crystal & space group & theory & remark & energy of mixing from TiCo3 and NiCo3 in the Pm-3m structure [meV/atom] \\
\hline
Co6NiTi & Fm-3m, no. 225 & PBEsol+SOC & doubtful: it includes the strain energy of another functional's geometry & 61.71 \\